Calculated properties

- CuYF$_{6}$ [R$\bar{3}$m, #166]: LDA+U (remark: doubtful) m$_{e}$* 0.96 m0
- C$_{10}$H$_{14}$O$_{4}$Pt [P$\bar{1}$, #2], -2.4% biaxial strain parallel to (001): rVV10 m$_{e}$* 2.33 m0
- CuNiCl$_{6}$ [R$\bar{3}$, #148]: r2SCAN calculated density 3.505 g/cm³, avg. NN distance r$_{NN}$ 2.268 angstrom, cell parameter a 5.902 angstrom, length of lattice vector c 15.78 angstrom, Cl-site bond length averaged over the 2 nearest neighbours 2.315 angstrom
- NiVLu$_{2}$O$_{6}$ [R$\bar{3}$, #148]: MACE-MPA-0 (machine-learned potential) elastic stiffness constant C$_{44}$ 44.98 GPa, Hill-averaged Poisson ratio 0.326, polycrystalline P-wave velocity 5.192 km s⁻¹, speed of sound (shear waves, polycrystal) 2.640 km s⁻¹, Debye temperature from elastic wave velocities 388.8 K
- TiHfMg$_{2}$N$_{4}$ [P1, #1]: HSE06 calculated density 6.588 g/cm³, cell parameter a 6.177 angstrom, b lattice parameter 6.187 angstrom, length of lattice vector c 6.904 angstrom
- Co$_{4}$HfGe$_{6}$ [I$\bar{4}$2m, #121]: HSE06 (remark: doubtful: the average over energy may be far from the value at the Fermi level itself, and can even change the other way) density of states N(E) averaged over approximately E$_{F}$ ± 0.4 eV 0.350 states/eV per atom
- naldrettite (Pd$_{2}$Sb): PBEsol calculated energy band gap 0.00 eV
- In$_{2}$K$_{3}$Br$_{5}$ [I4/mmm, #139], -2.4% biaxial strain parallel to (100): HSE06 calculated E$_{g}$^dir 2.225 eV